First-principles data

CdI2-type MgI₂, +1.6% biaxial strain in the (0001) plane
functional: rVV10
calculated smallest direct gap: 3.035 eV

Ge6SeTe5 (space group Cm), -1% biaxial strain in the (001) plane
functional: HSE06@PBE
calculated smallest direct gap: 1.005 eV

SnGeO₄ (space group Cmmm, #65), +1.5% uniaxial strain along [010]
functional: GW (G₀W₀@PBE)
calculated smallest direct gap: 1.898 eV

NaLiTa₂O₆ (space group R3, #146), -1% biaxial strain in the (10-10) plane
functional: HSE06@PBE
calculated smallest direct gap: 5.210 eV

YScTa₂O₈ (space group P2, #3)
functional: mBJ
calculated smallest direct gap: 5.364 eV

ZnIn₂S₂Se₂ (space group Cmm2, #35)
functional: DFT-PBEsol
calculated smallest direct gap: 1.022 eV

Hf₃SiO₈ (space group P2/m, #10), at 4 GPa
functional: DFT-PBEsol
calculated smallest direct gap: 3.043 eV

double perovskite Ba2MgWO6 (space group Fm-3m)
functional: DFT-PBEsol
calculated smallest direct gap: 3.011 eV